At the DFT-PBEsol level, monoclinic Cd6SSe2Te3 in Cm shows a B_0 of 46 GPa.
At the revTPSS level, Mg2TiGeN4 in Pmn21 shows an E_f of -0.92 eV atom⁻¹.
According to rVV10, Ta3WSe8 in Cm has an average volume per atom of 22.5 Å3/atom.
According to DFT (r2SCAN), a manganese substitutional on copper in orthorhombic ZrCuSi in Pnma (substituted fraction x = 1/8) has an average DOS within approximately ±0.4 eV of the Fermi level of 0.456 states/eV per atom.
At the PET-OMat-S (machine-learned potential) level, a neutral boron-on-nitrogen antisite in cubic NaSr4B3N6 in Im-3m (28-atom cell, chemical potentials of the pure elements) shows an E_f of 5.37 eV.
At the DFT (LDA) level, the (110) facet of tetragonal MnAuAg in I4mm (thickness t = 4.7 Å) (remark: doubtful: it includes the strain energy of another functional's geometry) shows a surface energy of 1.67 J m⁻².
At the hybrid DFT (HSE06) level, the neutral hydrogen interstitial in monoclinic InCrGaF6 in C2 (cell size N_atoms = 27) shows a largest atomic shift in the host crystal of 1.305 angstrom.
At the rVV10 level, trigonal MnTe2 in P-3m1 shows a polycrystalline Poisson's ratio ν (Hill average) of 0.320.
According to HISS, the (100) facet of orthorhombic Fe3Ir in Pmmn (thickness t = 8.0 Å) has a theoretical E_g of 0.00 eV.
According to hybrid DFT (HSE06), a lead substitutional on antimony in hexagonal Ti7Nb3Ga3Sb3 in P-62m (substituted fraction x = 1/6) (remark: doubtful: it includes the strain energy of another functional's geometry) has an energy of substitution of 1.47 eV.
At the DFT (r2SCAN) level, triclinic Pd4Ge4SeS3 in P1 shows an average nearest-neighbor distance around Se (CN = 4) of 2.506 angstrom.
At the DFT (r2SCAN) level, trigonal Ta5Mo in P-3m1 shows a lattice constant a of 4.633 angstrom and a lattice parameter c of 5.682 angstrom.